DFT results

TiV4Mo5 [P4/mmm] by r2SCAN → ratio of absorption cross-section to particle volume for a small sphere suspended in water at wavelengths of 400 to 700 nm 10 μm²/μm³, ratio of absorption cross-section to particle volume for a small sphere suspended in water at wavelengths of 700 to 1350 nm 4.1 μm²/μm³
CaZnAl3 [I-4m2, no. 119] by r2SCAN → ratio of absorption cross-section to particle volume for a small sphere suspended in water at wavelengths of 400 to 700 nm 8.7 μm²/μm³, ratio of absorption cross-section to particle volume for a small sphere suspended in water at wavelengths of 700 to 1350 nm 5.0 μm²/μm³
SrIrPdAl2 [P4/nmm, no. 129] by r2SCAN → ratio of absorption cross-section to particle volume for a small sphere suspended in water at wavelengths of 400 to 700 nm 21 μm²/μm³, ratio of absorption cross-section to particle volume for a small sphere suspended in water at wavelengths of 700 to 1350 nm 5.5 μm²/μm³
Ti4MnIr5 [P4/mmm, no. 123] by r2SCAN → ratio of absorption cross-section to particle volume for a small sphere suspended in water at wavelengths of 400 to 700 nm 8.2 μm²/μm³, ratio of absorption cross-section to particle volume for a small sphere suspended in water at wavelengths of 700 to 1350 nm 5.5 μm²/μm³
Heusler ScNi2Sn by r2SCAN → ratio of absorption cross-section to particle volume for a small sphere suspended in water at wavelengths of 400 to 700 nm 16 μm²/μm³, ratio of absorption cross-section to particle volume for a small sphere suspended in water at wavelengths of 700 to 1350 nm 6.3 μm²/μm³
YCoAl3 [Pnma] by r2SCAN → ratio of absorption cross-section to particle volume for a small sphere suspended in water at wavelengths of 400 to 700 nm 14 μm²/μm³, ratio of absorption cross-section to particle volume for a small sphere suspended in water at wavelengths of 700 to 1350 nm 7.6 μm²/μm³
Y6C2PSe3 [C2/m, no. 12] by r2SCAN → ratio of absorption cross-section to particle volume for a small sphere suspended in water at wavelengths of 400 to 700 nm 11 μm²/μm³, ratio of absorption cross-section to particle volume for a small sphere suspended in water at wavelengths of 700 to 1350 nm 5.5 μm²/μm³
SrCaCuGe3 [Fmmm, no. 69] by r2SCAN → ratio of absorption cross-section to particle volume for a small sphere suspended in water at wavelengths of 400 to 700 nm 11 μm²/μm³, ratio of absorption cross-section to particle volume for a small sphere suspended in water at wavelengths of 700 to 1350 nm 5.7 μm²/μm³
PtIn4 [P4/mmm] by r2SCAN → ratio of absorption cross-section to particle volume for a small sphere suspended in water at wavelengths of 400 to 700 nm 15 μm²/μm³, ratio of absorption cross-section to particle volume for a small sphere suspended in water at wavelengths of 700 to 1350 nm 4.5 μm²/μm³
beta-PaH3 by r2SCAN → ratio of absorption cross-section to particle volume for a small sphere suspended in water at wavelengths of 400 to 700 nm 21 μm²/μm³, ratio of absorption cross-section to particle volume for a small sphere suspended in water at wavelengths of 700 to 1350 nm 11 μm²/μm³
YIrBi [P-62m, no. 189] by r2SCAN → ratio of absorption cross-section to particle volume for a small sphere suspended in water at wavelengths of 400 to 700 nm 10 μm²/μm³, ratio of absorption cross-section to particle volume for a small sphere suspended in water at wavelengths of 700 to 1350 nm 5.1 μm²/μm³
PdGa6Al [C2/m, no. 12] by r2SCAN → ratio of absorption cross-section to particle volume for a small sphere suspended in water at wavelengths of 400 to 700 nm 8.1 μm²/μm³, ratio of absorption cross-section to particle volume for a small sphere suspended in water at wavelengths of 700 to 1350 nm 3.0 μm²/μm³
Sc2Rh3Pt3 [Pmmm, no. 47] by r2SCAN → ratio of absorption cross-section to particle volume for a small sphere suspended in water at wavelengths of 400 to 700 nm 11 μm²/μm³, ratio of absorption cross-section to particle volume for a small sphere suspended in water at wavelengths of 700 to 1350 nm 3.7 μm²/μm³
ScRhAu [P63/mmc, no. 194] by r2SCAN → ratio of absorption cross-section to particle volume for a small sphere suspended in water at wavelengths of 400 to 700 nm 12 μm²/μm³, ratio of absorption cross-section to particle volume for a small sphere suspended in water at wavelengths of 700 to 1350 nm 5.8 μm²/μm³
Zr8Co2Pt [C2/m] by r2SCAN → ratio of absorption cross-section to particle volume for a small sphere suspended in water at wavelengths of 400 to 700 nm 12 μm²/μm³, ratio of absorption cross-section to particle volume for a small sphere suspended in water at wavelengths of 700 to 1350 nm 4.0 μm²/μm³
Ba2YO4 [I4/mmm, no. 139] by r2SCAN → ratio of absorption cross-section to particle volume for a small sphere suspended in water at wavelengths of 400 to 700 nm 11 μm²/μm³, ratio of absorption cross-section to particle volume for a small sphere suspended in water at wavelengths of 700 to 1350 nm 7.6 μm²/μm³
SrHg2Sn2 [C2/m, no. 12] by r2SCAN → ratio of absorption cross-section to particle volume for a small sphere suspended in water at wavelengths of 400 to 700 nm 12 μm²/μm³, ratio of absorption cross-section to particle volume for a small sphere suspended in water at wavelengths of 700 to 1350 nm 3.6 μm²/μm³
CaLa3Pt8 [R3m] by r2SCAN → ratio of absorption cross-section to particle volume for a small sphere suspended in water at wavelengths of 400 to 700 nm 14 μm²/μm³, ratio of absorption cross-section to particle volume for a small sphere suspended in water at wavelengths of 700 to 1350 nm 4.5 μm²/μm³
Ni6PdAl [P4/mmm, no. 123] by r2SCAN → ratio of absorption cross-section to particle volume for a small sphere suspended in water at wavelengths of 400 to 700 nm 17 μm²/μm³, ratio of absorption cross-section to particle volume for a small sphere suspended in water at wavelengths of 700 to 1350 nm 3.8 μm²/μm³
Y8AsP3S4 [R-3m, no. 166] by r2SCAN → ratio of absorption cross-section to particle volume for a small sphere suspended in water at wavelengths of 400 to 700 nm 8.5 μm²/μm³, ratio of absorption cross-section to particle volume for a small sphere suspended in water at wavelengths of 700 to 1350 nm 32 μm²/μm³
Ni11As8 [P41212] by r2SCAN → ratio of absorption cross-section to particle volume for a small sphere suspended in water at wavelengths of 400 to 700 nm 17 μm²/μm³, ratio of absorption cross-section to particle volume for a small sphere suspended in water at wavelengths of 700 to 1350 nm 4.5 μm²/μm³
ordered Hf1.5Ti0.5N [Amm2, no. 38] by r2SCAN → ratio of absorption cross-section to particle volume for a small sphere suspended in water at wavelengths of 400 to 700 nm 16 μm²/μm³, ratio of absorption cross-section to particle volume for a small sphere suspended in water at wavelengths of 700 to 1350 nm 7.5 μm²/μm³
Pt2NiIn [P4/mmm, no. 123] by r2SCAN → ratio of absorption cross-section to particle volume for a small sphere suspended in water at wavelengths of 400 to 700 nm 15 μm²/μm³, ratio of absorption cross-section to particle volume for a small sphere suspended in water at wavelengths of 700 to 1350 nm 3.7 μm²/μm³
Mg3Bi [Pm-3m] by r2SCAN → ratio of absorption cross-section to particle volume for a small sphere suspended in water at wavelengths of 400 to 700 nm 13 μm²/μm³, ratio of absorption cross-section to particle volume for a small sphere suspended in water at wavelengths of 700 to 1350 nm 4.0 μm²/μm³